Calculated properties

formula & symmetry & system & method & result \\
\hline
Co2Ni3Ga6 & P4/mmm & - & r²SCAN & shear modulus 72 GPa; Young's modulus 187 GPa \\
LaHSe & P-6m2 & - & derived from diffusion Monte Carlo on cohesion (with LDA's fixed nodes, against r2SCAN) & decrease in E_coh on going to DMC -0.23 eV/atom \\
KCoO2 & I-42d & - & r²SCAN & largest altermagnetic band splitting 0.05 eV; energy gain of the most stable altermagnetic configuration over the lowest non-altermagnetic one 144.3 meV per magnetic atom \\
Sr2ScOsO6 & I4/m & - & GGA-PBE & ΔHf -2.50 eV/atom \\
Hf4Ir7Si6 & Im-3m & non-spin-polarized & GGA-PBE & ΔHf -0.97 eV/atom \\
Tl4GdTe3 & I4/mcm & - & r²SCAN & ΔHf -0.63 eV/atom \\
ScZrSi2 & P2_1/m & - & the RPA on formation and cohesion (on PBEsol's orbitals) & atomisation energy per atom within the random phase approximation (RPA) 5.45 eV/atom \\
spinel CdCr2O4 & Fd-3m & - & r²SCAN & ΔHf -2.13 eV/atom \\